When the reaction Ru(C2H5)Cp(CO)2* → Ru(cyclo[CCHCHCHCH])(C2H5)(CO)2* + H* on Ru(10-15) is calculated with optB88-vdW//rev-vdW-DF2 (remark: this method puts whole depositions too far uphill), the reaction energy (each species adsorbed separately) is -1.33 eV.
We ran LAK ΔSCF on r2SCAN geometries on an O atom (neighbours Ga at 1.83 Å (which has 4 O), Ga at 1.86 Å (4 O), Ga at 1.94 Å (3 O); 3.0 Å from the defect) at an O vacancy (charge 0; the missing O was bonded to 1 In and 2 Ga; nearest metals Ga at 1.6 Å, Ga at 1.7 Å, In at 2.2 Å, In at 3.3 Å and Ga at 3.5 Å) in non-crystalline In-Ga oxide of metal composition In:Ga = 1:2 (remark: not checked against measurements; a learned potential made the glass) and found that its core-level O 1s binding-energy shift (relative to its element's mean in the defect-free film) is 0.28 eV.
We ran transition-state theory on optB88-vdW//r2SCAN+rVV10 on the reaction O-[C4H12NSi]* + WF6 → O-WF5* + [C4H12NSi]F at a full inhibitor layer of bis(dimethylamino)dimethylsilane (bound by SiMe2(NMe2)2 + H* → SiC4H12N* + C2H7N; 2.1 per nm²) on amorphous SiO2 with 4.1 OH per nm² (1.45 nm² cell, gas at 10 Pa) (remark: not checked against measurements; one patch of a glass that a learned potential made; the slab has a lower form; with estimated vibrations) and found that its log10 of the rate constant of the reaction from the adsorbed state in s⁻¹ (400 °C) is -1.9.
When the aqueous Si(OH)3-OSiH3 + H3PO4 reaction (Si–O cleavage, SiO2 cluster model) (3 additional explicit water molecules, 1 M etchant, associative mechanism) is calculated with r2SCAN-D4/SMD//B3LYP-D4 (remark: this method missed its lab check; the change with temperature is unreliable), the log10 of the Eyring rate per bond in s⁻¹ (80 °C, 1 mol/L of etchant) is 1.4 and the log10 of the Eyring rate per bond in s⁻¹ (160 °C, 1 mol/L of etchant) is 1.5.
When the reaction H2O* + F* → HF* + OH* on Cu(111) is calculated with harmonic transition-state theory on optB88-vdW//rev-vdW-DF2 (remark: the same calculation in rev-vdW-DF2 missed its lab check on barriers; a lower minimum lies just before the saddle), the log10 of the forward rate constant in s⁻¹ (200 °C, per site at unit coverages) is 10.5, the log10 of the forward rate constant in s⁻¹ (300 °C, per site at unit coverages) is 10.8 and the log10 of the forward rate constant in s⁻¹ (400 °C, per site at unit coverages) is 11.1.
When Sn-substituted Pca2₁ ZrO2, 18.8% of cation sites (zero stress, single Zr26Sn6O64 SQS, lowest-energy unconstrained switching path found, 32 f.u. reversed) is calculated with r2SCAN+rVV10 (remark: not checked against measurements), the switching barrier is 26.8 meV per formula unit.
When an O atom (bonded to 3 In; 3.06 Å from the defect) at an O vacancy (charge +2; the missing O was bonded to 1 In and 2 Zn; nearest metals In at 2.4 Å, Zn at 2.4 Å, Zn at 2.7 Å, In at 3.6 Å and In at 3.7 Å) in amorphous In-Zn oxide (In:Zn = 5:1) is calculated with HSE06 on r2SCAN geometries (remark: such values missed their lab check; a learned potential made the glass), the quadrupole coupling C_Q of ¹⁷O is 5.87 MHz.
We ran DFT-HSE06 on an O vacancy in wurtzite zinc monoxide in P6_3mc (charge +1, spin 1/2, about C3v symmetry, nucleus: Zn with 3 O at 1.93 to 1.94 Å, with the most spin, mean of 3 alike) (remark: this charge is never the stable one; the isotropic part lacks core polarization) and found that its principal ⁶⁷Zn hyperfine value (smallest in size) is 63.0 MHz, its principal ⁶⁷Zn hyperfine value (middle in size) is 63.1 MHz and its principal ⁶⁷Zn hyperfine value (largest in size) is 79.9 MHz.